Q: What does r2SCAN meta-GGA give for InRhCoHf (F-43m, #216)?
A: The calculated E$_{g}$ is 0.00 eV.